r2SCAN run on a-InGaO (In:Ga = 2:1), O atom (neighbours Ga at 1.97 Å (which has 6 O), In at 2.06 Å (5 O), In at 2.22 Å (6 O), Ga at 2.30 Å (5 O); 2.05 Å from the defect) at an O vacancy (charge +2; the missing O was bonded to 2 In and 1 Ga; nearest metals In at 2.2 Å, In at 2.2 Å, Ga at 2.9 Å, In at 3.1 Å and Ga at 3.2 Å) (remark: not checked against measurements; a learned potential made the glass; without the cell's charged background, about 0.2 eV higher per unit of positive charge; with the core hole its sign may differ) finished: initial-state O 1s binding-energy shift (relative to its element's mean in the defect-free film) = 0.07 eV, initial-state O 1s binding-energy shift (relative to the same atom without the defect) = 0.81 eV
r2SCAN run on a-InGaO (In:Ga = 1:5), O atom (bonded to 1 In and 2 Ga; 2.35 Å from the defect) at an O vacancy (charge 0; the missing O was bonded to 3 Ga; nearest metals Ga at 1.5 Å, Ga at 1.6 Å, Ga at 2.3 Å, In at 3.5 Å and Ga at 3.7 Å) (remark: not checked against measurements; a learned potential made the glass; with the core hole its sign may differ) finished: initial-state O 1s binding-energy shift (relative to its element's mean in the defect-free film) = 0.22 eV, initial-state O 1s binding-energy shift (relative to the same atom without the defect) = 0.31 eV
r2SCAN run on a-InZnO (In:Zn = 1:5), O atom (bonded to 1 In and 3 Zn; 2.13 Å from the defect) at an O vacancy with one H 4.0 Å away (charge -1; as H on metal; the missing O was bonded to 4 Zn; the metals nearest to the vacant site are In at 1.9 Å, Zn at 2.0 Å, Zn at 2.0 Å, Zn at 2.0 Å and In at 3.2 Å) (remark: not checked against measurements; a learned potential made the glass; it may ionize in a larger cell; metals trap two of the electrons, and in HSE06 such forms are almost never as stable as charge +1; without the cell's charged background, about 0.2 eV higher per unit of positive charge; with the core hole its sign may differ) finished: initial-state O 1s binding-energy shift (relative to its element's mean in the defect-free film) = 0.53 eV, initial-state O 1s binding-energy shift (relative to the same atom without the defect) = 0.55 eV
r2SCAN run on a-GaZnO (Ga:Zn = 1:2), O atom (bonded to 3 Zn; to 1 Ga and 2 Zn without the defect; 2.56 Å from the defect) at an O vacancy (charge +2; the missing O was bonded to 1 Ga and 3 Zn; nearest metals Zn at 2.5 Å, Zn at 2.7 Å, Zn at 2.8 Å, Zn at 2.9 Å and Ga at 3.0 Å) (remark: not checked against measurements; a learned potential made the glass; includes a lasting rearrangement of the glass; without the cell's charged background, about 0.2 eV higher per unit of positive charge; with the core hole its sign may differ) finished: initial-state O 1s binding-energy shift (relative to its element's mean in the defect-free film) = -0.80 eV, initial-state O 1s binding-energy shift (relative to the same atom without the defect) = -0.39 eV
r2SCAN run on a-In–Ga–Zn–O with cation ratio In:Ga:Zn = 2:1:3, O atom (bonded to 1 In, 1 Ga and 2 Zn; 2.53 Å from the defect) at interstitial H (charge -1; as H on metal; nearest metals Zn at 1.7 Å, Ga at 1.8 Å, In at 2.6 Å, Ga at 3.0 Å and Zn at 3.0 Å) (remark: not checked against measurements; a learned potential made the glass; usually not the lowest form at this charge; without the cell's charged background, about 0.2 eV higher per unit of positive charge; with the core hole its sign may differ) finished: initial-state O 1s binding-energy shift (relative to its element's mean in the defect-free film) = -0.09 eV, initial-state O 1s binding-energy shift (relative to the same atom without the defect) = -0.20 eV
r2SCAN run on a-In–Ga–Zn–O with cation ratio In:Ga:Zn = 1:3:2, O atom (bonded to 1 In, 1 Ga and 1 Zn; 2.67 Å from the defect) at an O vacancy holding one H (charge -1; as H on metal; the missing O was bonded to 2 Ga and 1 Zn; nearest metals Ga at 1.5 Å, Ga at 1.7 Å, Zn at 2.3 Å, Ga at 3.2 Å and Ga at 3.3 Å) (remark: not checked against measurements; a learned potential made the glass; metals trap two of the electrons, and in HSE06 such forms are almost never as stable as charge +1; without the cell's charged background, about 0.2 eV higher per unit of positive charge; with the core hole its sign may differ) finished: initial-state O 1s binding-energy shift (relative to its element's mean in the defect-free film) = -0.29 eV, initial-state O 1s binding-energy shift (relative to the same atom without the defect) = -0.24 eV
r2SCAN run on a-GaZnO (Ga:Zn = 1:1), O atom (neighbours Ga at 1.81 Å (which has 4 O), Zn at 1.91 Å (4 O), Zn at 1.93 Å (4 O); 3.2 Å from the defect) at an O vacancy holding one H (charge +1; as H on metal; the missing O was bonded to 2 Ga and 1 Zn; nearest metals Ga at 1.8 Å, Ga at 1.9 Å, Zn at 2.6 Å, Zn at 2.9 Å and Ga at 3.3 Å) (remark: not checked against measurements; a learned potential made the glass; without the cell's charged background, about 0.2 eV higher per unit of positive charge; with the core hole its sign may differ) finished: initial-state O 1s binding-energy shift (relative to its element's mean in the defect-free film) = -0.39 eV, initial-state O 1s binding-energy shift (relative to the same atom without the defect) = -0.48 eV
r2SCAN run on a-In–Ga–Zn–O with cation ratio In:Ga:Zn = 3:1:1, O atom (bonded to 3 In and 1 Zn; 3.58 Å from the defect) at an O vacancy with one H 4.0 Å away (charge -1; as H on metal; the missing O was bonded to 2 In and 2 Zn; the metals nearest to the vacant site are Ga at 1.6 Å, In at 1.6 Å, Zn at 2.1 Å, Ga at 3.2 Å and Zn at 3.4 Å) (remark: not checked against measurements; a learned potential made the glass; it may ionize in a larger cell; metals trap two of the electrons, and in HSE06 such forms are almost never as stable as charge +1; without the cell's charged background, about 0.2 eV higher per unit of positive charge; with the core hole its sign may differ) finished: initial-state O 1s binding-energy shift (relative to its element's mean in the defect-free film) = -0.03 eV, initial-state O 1s binding-energy shift (relative to the same atom without the defect) = 0.07 eV
r2SCAN run on amorphous In-Ga-Zn oxide (In:Ga:Zn = 2:1:2), O atom (bonded to 2 In, 1 Ga and 1 Zn; 3.73 Å from the defect) at interstitial H (charge -1; as a hydroxyl; nearest metals Zn at 2.6 Å, Zn at 2.7 Å, In at 2.7 Å, Ga at 3.0 Å and Zn at 3.2 Å) (remark: not checked against measurements; a learned potential made the glass; it may ionize in a larger cell; metals trap two of the electrons, and in HSE06 such forms are almost never as stable as charge +1; includes a lasting rearrangement of the glass; without the cell's charged background, about 0.2 eV higher per unit of positive charge; with the core hole its sign may differ) finished: initial-state O 1s binding-energy shift (relative to its element's mean in the defect-free film) = 0.02 eV, initial-state O 1s binding-energy shift (relative to the same atom without the defect) = -0.03 eV
r2SCAN run on a-InGaO (In:Ga = 1:1), O atom (bonded to 1 In and 2 Ga; 3.05 Å from the defect) at interstitial H (charge -1; as a hydroxyl; nearest metals Ga at 2.6 Å, In at 2.7 Å, In at 2.9 Å, In at 2.9 Å and Ga at 2.9 Å) (remark: not checked against measurements; a learned potential made the glass; metals trap two of the electrons, and in HSE06 such forms are almost never as stable as charge +1; without the cell's charged background, about 0.2 eV higher per unit of positive charge; with the core hole its sign may differ) finished: initial-state O 1s binding-energy shift (relative to its element's mean in the defect-free film) = 0.16 eV, initial-state O 1s binding-energy shift (relative to the same atom without the defect) = -0.13 eV
r2SCAN run on amorphous In-Ga-Zn oxide (In:Ga:Zn = 2:3:1), O atom (neighbours Ga at 1.88 Å (which has 5 O), Ga at 1.88 Å (4 O), In at 2.15 Å (6 O), Zn at 2.33 Å (5 O)), defect-free, quenched sample 6 (remark: not checked against measurements; a learned potential made the glass) finished: initial-state O 1s binding-energy shift (relative to its element's mean in the defect-free film) = 0.61 eV
r2SCAN run on a-In–Ga–Zn–O with cation ratio In:Ga:Zn = 10:1:1, O atom (bonded to 3 In; 3.05 Å from the defect) at interstitial H (charge +1; as a hydroxyl; nearest metals Zn at 2.5 Å, In at 2.8 Å, In at 2.9 Å, In at 3.0 Å and In at 3.0 Å) (remark: not checked against measurements; a learned potential made the glass; the structure isn't a minimum in HSE06; includes a lasting rearrangement of the glass; without the cell's charged background, about 0.2 eV higher per unit of positive charge; with the core hole its sign may differ) finished: initial-state O 1s binding-energy shift (relative to its element's mean in the defect-free film) = -0.01 eV, initial-state O 1s binding-energy shift (relative to the same atom without the defect) = 0.11 eV
r2SCAN run on a-GaZnO (Ga:Zn = 5:1), O atom (bonded to 3 Ga; 3.56 Å from the defect) at interstitial H (charge +1; as a hydroxyl; nearest metals Ga at 2.4 Å, Ga at 2.5 Å, Ga at 2.9 Å, Ga at 3.1 Å and Zn at 3.3 Å) (remark: not checked against measurements; a learned potential made the glass; without the cell's charged background, about 0.2 eV higher per unit of positive charge; with the core hole its sign may differ) finished: initial-state O 1s binding-energy shift (relative to its element's mean in the defect-free film) = 0.24 eV, initial-state O 1s binding-energy shift (relative to the same atom without the defect) = 0.13 eV
r2SCAN run on a-InZnO (In:Zn = 5:1), O atom (neighbours In at 2.22 Å (which has 6 O), In at 2.22 Å (5 O), In at 2.25 Å (6 O), In at 2.29 Å (5 O); 2.43 Å from the defect) at an O vacancy (charge +2; the missing O was bonded to 3 In; nearest metals In at 2.3 Å, In at 2.4 Å, In at 2.4 Å, In at 3.2 Å and In at 3.5 Å) (remark: not checked against measurements; a learned potential made the glass; without the cell's charged background, about 0.2 eV higher per unit of positive charge; with the core hole its sign may differ) finished: initial-state O 1s binding-energy shift (relative to its element's mean in the defect-free film) = 0.53 eV, initial-state O 1s binding-energy shift (relative to the same atom without the defect) = 0.60 eV
r2SCAN run on a-InZnO (In:Zn = 1:2), O atom (bonded to 4 In; 3.67 Å from the defect) at interstitial H (charge -1; as H on metal; nearest metals Zn at 1.8 Å, In at 2.0 Å, In at 2.1 Å, Zn at 2.9 Å and Zn at 2.9 Å) (remark: not checked against measurements; a learned potential made the glass; usually not the lowest form at this charge; includes a lasting rearrangement of the glass; without the cell's charged background, about 0.2 eV higher per unit of positive charge; with the core hole its sign may differ) finished: initial-state O 1s binding-energy shift (relative to its element's mean in the defect-free film) = -0.12 eV, initial-state O 1s binding-energy shift (relative to the same atom without the defect) = -0.03 eV
r2SCAN run on a-In–Ga–Zn–O with cation ratio In:Ga:Zn = 1:3:6, O atom (of a hydroxyl; neighbours Zn at 2.03 Å (which has 5 O), Zn at 2.19 Å (4 O), In at 2.28 Å (6 O); H at 0.982 Å; 0.98 Å from the defect) at an O vacancy holding two H (charge +2; as one H on metal and a hydroxyl; the missing O was bonded to 2 Ga and 1 Zn; nearest metals Ga at 1.8 Å, Ga at 1.9 Å, Zn at 2.6 Å, Zn at 3.2 Å and Ga at 3.4 Å) (remark: not checked against measurements; a learned potential made the glass; without the cell's charged background, about 0.2 eV higher per unit of positive charge; with the core hole its sign may differ) finished: initial-state O 1s binding-energy shift (relative to its element's mean in the defect-free film) = 1.04 eV, initial-state O 1s binding-energy shift (relative to the same atom without the defect) = 1.91 eV
r2SCAN run on a-InGaO (In:Ga = 3:1), O atom (bonded to 4 In; 3.34 Å from the defect) at interstitial H (charge +1; as a hydroxyl; nearest metals In at 2.5 Å, In at 2.7 Å, In at 2.9 Å, In at 3.2 Å and In at 3.3 Å) (remark: not checked against measurements; a learned potential made the glass; without the cell's charged background, about 0.2 eV higher per unit of positive charge; with the core hole its sign may differ) finished: initial-state O 1s binding-energy shift (relative to its element's mean in the defect-free film) = 0.00 eV, initial-state O 1s binding-energy shift (relative to the same atom without the defect) = -0.06 eV
r2SCAN run on glassy InGaZnO4, O atom (bonded to 2 Ga and 1 Zn; to 1 In, 1 Ga and 1 Zn without the defect; 3.65 Å from the defect) at an O vacancy holding two H (charge 0; as one H on metal and a hydroxyl; the missing O was bonded to 3 In; nearest metals In at 2.0 Å, In at 2.2 Å, In at 2.3 Å, Zn at 3.0 Å and In at 3.2 Å) (remark: not checked against measurements; a learned potential made the glass; includes a lasting rearrangement of the glass; with the core hole its sign may differ) finished: initial-state O 1s binding-energy shift (relative to its element's mean in the defect-free film) = 0.45 eV, initial-state O 1s binding-energy shift (relative to the same atom without the defect) = 0.46 eV
r2SCAN run on glassy Ga2O3, O atom (bonded to 3 Ga; 2.77 Å from the defect) (the lower in shift of 2 such) at interstitial H (charge -1; as H on metal; nearest metals Ga at 1.6 Å, Ga at 2.5 Å, Ga at 3.0 Å, Ga at 3.2 Å and Ga at 3.3 Å) (remark: not checked against measurements; a learned potential made the glass; usually not the lowest form at this charge; includes a lasting rearrangement of the glass; without the cell's charged background, about 0.2 eV higher per unit of positive charge; with the core hole its sign may differ) finished: initial-state O 1s binding-energy shift (relative to its element's mean in the defect-free film) = 0.12 eV, initial-state O 1s binding-energy shift (relative to the same atom without the defect) = -0.27 eV